adsorbate-free W(110) surface, ordered monolayer of the alcohol C8H18O (R-OH → RO* + ½ H2, R = octyl); optB88-vdW on rev-vdW-DF2 geometries (remark: not checked against measurements; a small difference, which magnifies errors); reaction energy per added molecule (on going from 3.54 to 4.04 per nm², negative if favourable) -2.2 eV; reaction energy per added molecule (on going from 4.04 to 4.72 per nm², negative if favourable) -2.3 eV
β-Mn-type Al<sub>2</sub>CMo<sub>3</sub>, geometry optimized at the r²SCAN level; LAK; product ρλ of resistivity and mean free path (constant mean free path) 24.0 ×10⁻¹⁶ Ω m²
In-Ga-Zn oxide (amorphous, 2:2:1 metal atomic ratio), Ga atom (bonded to 4 O at 1.81 to 1.88 Å), pristine structure from quench run 3; HSE06 on r²SCAN geometries (remark: such values missed their lab check; a learned potential made the glass); quadrupole coupling C_Q of ⁷¹Ga -22.8 MHz
AlMe3 adsorbed on θ-TaN(0001), with a full layer of NH in the places of the next N, coverage 1.12 per nm², intact; vdW-DF2 (remark: not checked against measurements; an idealized termination; counts from the monomer, though the vapour can be largely dimers); adsorption energy (negative if bound) -0.37 eV
gas-phase dissociative ionization e⁻ + SnH2(OMe)2 → SnH(OMe)2⁺ + H + 2 e⁻; ωB97M-V//ωB97X-D3(BJ) (remark: not checked against measurements); thermochemical threshold energy at 0 K 10.43 eV
an isolated pair of neutral Cr atoms, lowest electronic state found, spin-unrestricted; scalar-relativistic r²SCAN (remark: spin-contaminated, so the true ground state's may differ); net number of unpaired spins (1.4 Å apart) 0.00; net number of unpaired spins (1.5 Å apart) 0.00; net number of unpaired spins (1.6 Å apart) 0.00; net number of unpaired spins (1.8 Å apart) 0.00
In-Ga-Zn oxide (amorphous, 1:1:2 metal atomic ratio), O atom (bonded to 1 In and 2 Ga; to 1 In, 2 Ga and 1 Zn without the defect; 3.76 Å from the defect) at interstitial H (charge +1; as a hydroxyl; nearest metals Zn at 2.6 Å, In at 2.6 Å, In at 2.8 Å, Zn at 2.8 Å and Ga at 3.0 Å); r2SCAN meta-GGA (remark: such values missed their lab check; a learned potential made the glass); quadrupole coupling C_Q of ¹⁷O 5.03 MHz; field-gradient asymmetry η 0.71
α-Al2O3 [R-3c], interstitial B; r2SCAN meta-GGA (remark: this charge state isn't settled); Bader charge of the B atom (defect charge +3) 2.42 e; Bader charge of the B atom (defect charge +1) 0.85 e; Bader charge of the B atom (defect charge -2) -1.48 e; Bader charge of the B atom (defect charge -3) -2.22 e
In-Ga-Zn oxide (amorphous, 5:1:6 metal atomic ratio), O atom (of a hydroxyl; neighbours In at 2.14 Å (which has 5 O), In at 2.20 Å (6 O), Zn at 2.47 Å (5 O); H at 0.994 Å; 0.99 Å from the defect) at interstitial H (charge +1; as a hydroxyl; nearest metals In at 2.5 Å, In at 2.7 Å, In at 2.7 Å, Zn at 2.8 Å and Zn at 3.0 Å), broadened by 1 eV, energy scale aligned to the experimental peak of ZnO; r²SCAN with half a core hole (remark: such values missed their lab check; a learned potential made the glass); onset of the O K-edge absorption (where the cross-section reaches 0.25 Mb) 532.68 eV; centroid of the O K-edge absorption (over 528 to 548 eV) 539.92 eV; peak energy of the O K-edge absorption (1st of 2 peaks) 534.2 eV; peak energy of the O K-edge absorption (2nd of 2 peaks) 541.0 eV
amorphous In-Ga-Zn oxide (In:Ga:Zn = 1:2:1), O atom (bonded to 2 In and 2 Ga; to 2 In and 1 Ga without the defect; 3.05 Å from the defect) at an O vacancy holding two H (charge +2; as one H on metal and a hydroxyl; the missing O was bonded to 2 In, 1 Ga and 1 Zn; nearest metals Zn at 2.0 Å, Ga at 2.1 Å, In at 2.5 Å, In at 2.9 Å and Ga at 3.2 Å); HSE06 on r²SCAN geometries (remark: such values missed their lab check; a learned potential made the glass); quadrupole coupling C_Q of ¹⁷O -3.58 MHz
IrLi [P-6m2], geometry optimized at the r²SCAN level; LAK; ballistic conductance per area (across the (0001) plane) 0.0726 ×10¹⁵ S/m²; ballistic conductance per area (across the (10-10) plane) 1.13 ×10¹⁵ S/m²; ballistic conductance per area (across the (11-20) plane) 1.19 ×10¹⁵ S/m²; ballistic conductance per area (across the (10-11) plane) 1.00 ×10¹⁵ S/m²
a 6-atom Rh cluster on monolayer MoS2, lowest form found, unreacted with the surface; r²SCAN+rVV10 (remark: this method missed its lab check; rests on an intact structure that is metastable against reacting with the surface); energy to split into adsorbed clusters of 3 and 3 atoms 1.83 eV
wurtzite AlN [P63mc], O on N's site next to Y on Al's site, in its lowest form at each charge; HSE06 hybrid DFT (remark: not checked against measurements); lowest principal value of the elastic dipole (positive if it expands the crystal) (charge -1, Fermi level at the valence band top) 15.1 eV; middle principal value of the elastic dipole (positive if it expands the crystal) (charge -1, Fermi level at the valence band top) 27.5 eV; highest principal value of the elastic dipole (positive if it expands the crystal) (charge -1, Fermi level at the valence band top) 28.7 eV
the reaction CCHCHCHC(C)CHC* + O* → CCHC(C)CHCCHC* + OH* on Ru(10-11); harmonic transition-state theory on r²SCAN+rVV10//rev-vdW-DF2 (remark: the same calculation in rev-vdW-DF2 missed its lab check on barriers); log10 of the forward rate constant in s⁻¹ (200 °C, per site at unit coverages) -1.7; log10 of the forward rate constant in s⁻¹ (300 °C, per site at unit coverages) 0.9; log10 of the forward rate constant in s⁻¹ (400 °C, per site at unit coverages) 2.8; log10 of the backward rate constant in s⁻¹ (300 °C, per site at unit coverages) 1.6
fluorinated (111) surface of cubic bixbyite In<sub>2</sub>O<sub>3</sub>, 3.4 F atoms/nm², reaction In(C2H5)3* → In vacancy + In(C2H5)3(g) at a top In atom (originally bonded to 3 O and 3 F), 1.78 nm² supercell; r²SCAN+rVV10 (remark: not checked against measurements; a state may be metastable); desorption energy of the etch product 1.57 eV
Mg-doped GaAs (F-43m, 8.1×10²⁰ cm⁻³, 3.7% of Ga sites substituted), periodic charge-neutral doping, pristine r2SCAN lattice constants, SOC not included; HSE06 on r²SCAN geometries (remark: not checked against measurements); shift of the valence band edge on doping (aligned at the host's cores) 0.097 eV; spectral weight kept by the valence band edge 97 %; share of the valence band edge on Mg 0.6 %; shift of the conduction band edge on doping (aligned at the host's cores) 0.069 eV; spectral weight kept by the conduction band edge 94 %; share of the conduction band edge on Mg 0.1 %
2H-Se<sub>2</sub>W, N<sub>Se</sub>-Cl<sub>Se</sub> pair, 2H polytype, at the measured lattice, charge 0, atom: Cl with 3 W at 2.54 to 2.55 Å, 1 N at 2.76 Å and 6 Se at 3.27 to 3.28 Å, part of the defect; r²SCAN ΔSCF (remark: such values missed their lab check, which had only other elements); core-level Cl 2p binding-energy shift (relative to Cl on Se's site at charge +1) -1.07 eV; initial-state part of the Cl 2p shift (relative to Cl on Se's site at charge +1) -0.99 eV; final-state (screening) part of the Cl 2p shift (relative to Cl on Se's site at charge +1) -0.08 eV
elementary step SiF2I2* → SiFI2* + F* over the silicon-terminated (021) facet of C49-phase TiSi2 (axis convention a < c < b); r²SCAN+rVV10//rev-vdW-DF2 (remark: the same calculation in rev-vdW-DF2 missed its lab check; the path may rise further; only an estimate, as no saddle converged); activation barrier from the adsorbed reactant 0.65 eV; energy of the transition state relative to the gas-phase reactant 0.20 eV
Be-doped rock-salt MgO (4 Be replacing Mg in 16 formula units), one quasi-random cell, (001) film clamped to the lattice of VN, space group P1, pseudocubic axes a ≤ b, single domain at 0 K and fixed strain; r²SCAN+rVV10 with PBEsol's Born charges and ε∞ (remark: this method missed its lab check; r2SCAN+rVV10 misses the rise in permittivity seen in real (Be,Mg)O films); lowest principal static permittivity 8.00; middle principal static permittivity 9.06; highest principal static permittivity 11.9
amorphous InGaZnO<sub>4</sub> with 6.9×10¹⁴ OH/cm², reaction [C6H6N]* + MoO2Cl2 → Cl* + [C6H6N]MoO2Cl at a full inhibitor layer of aniline (bound by aniline + OH* → C6H6N* + H2O; 4.3 per nm²), less one molecule per cell,, supercell area 1.16 nm², p<sub>gas</sub> = 10 Pa; transition-state theory on r²SCAN+rVV10 (remark: not checked against measurements; an unconfirmed saddle; in the adsorbed product the ligand only bridges to the surface; one patch of a glass that a learned potential made; the slab has a lower form; with estimated vibrations); log10 of the reverse rate constant in s⁻¹ (400 °C) 10.7
Al<sub>3</sub>N<sub>4</sub>Y [Cm], Si<sub>Al</sub>, atomically ordered alloy, substitution at the 2a Wyckoff site, 4 neighbouring N atoms, average site–N distance 1.96 Å; HSE06 hybrid DFT (remark: a further charge may be stable; this method missed its lab check); highest stable charge 1 e; lowest stable charge -1 e
hydroxylated monoclinic HfO2(-111), with 2.3 terminal OH and 2.3 bridging OH per nm², O atom (bonded to O and 2 Hf of the surface) of adsorbed atomic O, coverage 0.76 per nm²; HSE06 ΔSCF on r²SCAN+rVV10 geometries (remark: not checked against measurements; less sure, as electrons probably drifted into a level that the hole pulls down); core-level O 1s binding-energy shift (relative to O bonded to 2 H in gaseous H2O) -2.32 eV
Ir [Fm-3m], compressive loading in the [110] direction, uniaxial stress state; r2SCAN meta-GGA; true compressive stress (at 0.8% compressive strain) 5.13 GPa; true compressive stress (at 2% compressive strain) 13.7 GPa; true compressive stress (at 4% compressive strain) 30.4 GPa; true compressive stress (at 6% compressive strain) 50.2 GPa; true compressive stress (at 8% compressive strain) 73.0 GPa; true compressive stress (at 10% compressive strain) 98.9 GPa
*MoO<sub>2</sub>Br → *MoOBr + *O over Mo(111); optB88-vdW//rev-vdW-DF2 (remark: the same calculation in rev-vdW-DF2 missed its lab check); activation barrier from the adsorbed reactant 0.84 eV
Si0.5Ge0.5(100)-(2×1), with one H on each dimer atom, Hf atom (in C6H18HfN3; bonded to 3 N, and to Si of the surface) of the adsorbed product of the step Si-H* + Hf(NMe2)4 → Si-Hf(NMe2)3* + HNMe2, coverage 0.82 per nm²; HSE06 ΔSCF on r²SCAN+rVV10 geometries (remark: not checked against measurements; one random arrangement of the alloy; the product may have lower forms; less sure for a transition metal in a compound); core-level Hf 4f7/2 binding-energy shift (relative to Hf bonded to 4 N in gaseous Hf(NMe2)4) -0.22 eV
wurtzite Al<sub>0.67</sub>Sc<sub>0.33</sub>N alloyed with Ga at 33.3% of the cation sites, zero stress, one Sc<sub>16</sub>Al<sub>16</sub>Ga<sub>16</sub>N<sub>48</sub> SQS supercell, coherent switching path through the planar layered-hexagonal structure; HSE06 on r²SCAN+rVV10 geometries; calculated band gap (at the transition state) 2.97 eV
dried a-SiO<sub>2</sub> with strained, exposed Si atoms and 1.4 free OH groups per nm², reacted BuPO3H2 (split into C4H10O3P (on Si) and H (on O)), at a coverage of 0.69/nm²; r²SCAN on r²SCAN+rVV10 geometries (remark: one small patch, and a learned potential made the glass; the surface is metastable, as it has a lower form; other products may be lower); shift of the vacuum level by the adsorbate (relative to the adsorbate-free surface) -0.52 eV
180° polarization domain wall on the (010) plane of orthorhombic Hf<sub>0.5</sub>Zr<sub>0.5</sub>O<sub>2</sub> (space group No. 29, Pca2_1), with the tetragonal pattern reversed and the polar layers in register, which is locally Pbca, cations ordered in planes that alternate along c, at +2% biaxial strain across the polar axis; r²SCAN+rVV10 (remark: not checked against measurements); calculated band gap (of a single domain, on the supercell's k-mesh) 4.49 eV; calculated band gap (with the walls, on the supercell's k-mesh) 4.40 eV; valence band edge relative to a single domain's -0.01 eV; conduction band edge relative to a single domain's -0.09 eV
dissociative electron ionisation of an isolated ReO<sub>2</sub>Cl<sub>2</sub> molecule giving neutral ReOCl<sub>2</sub>, O⁺ and 2 outgoing electrons; PBE0-D3(BJ)//ωB97X-D3(BJ) (remark: not checked against measurements); thermochemical threshold energy at 0 K 19.46 eV
amorphous In-Ga-O with In:Ga = 2:1, In atom (bonded to 6 O; 2.64 Å from the defect) at interstitial H (charge -1; as a hydroxyl; nearest metals Ga at 2.3 Å, In at 2.6 Å, Ga at 2.7 Å, In at 3.0 Å and Ga at 3.5 Å); r2SCAN meta-GGA (remark: such values missed their lab check, which had only other elements; a learned potential made the glass; it may ionize in a larger cell; metals trap two of the electrons, and in HSE06 such forms are almost never as stable as charge +1; includes a lasting rearrangement of the glass); quadrupole coupling C_Q of ¹¹⁵In 130 MHz; field-gradient asymmetry η 0.79
(001) silicon with a Si<sub>4</sub>O<sub>5</sub>N<sub>2</sub> overlayer, Si dangling bond (backed by three Si, a model of the Pb1 centre) near the interface, at a depth of 1.1 Å in the Si from interface 2; r2SCAN meta-GGA (remark: one site in one model; shallow levels aren't counted); stable charge across the gap of Si 0.00 e
gas-phase ligand exchange Pt(MeCp)(CH3)3 + SiH2Cl2 → Pt(MeCp)(CH3)2Cl + SiH2ClCH3; transition-state theory with Eckart tunneling on PW6B95-D3(BJ)//ωB97X-D3(BJ) (remark: not checked against measurements; part of the path wasn't followed, so the barrier may be higher); log10 of the rate constant in cm³ molecule⁻¹ s⁻¹ (100 °C, high-pressure limit) -37.3; log10 of the rate constant in cm³ molecule⁻¹ s⁻¹ (200 °C, high-pressure limit) -32.7; log10 of the rate constant in cm³ molecule⁻¹ s⁻¹ (300 °C, high-pressure limit) -29.7; log10 of the rate constant in cm³ molecule⁻¹ s⁻¹ (400 °C, high-pressure limit) -27.6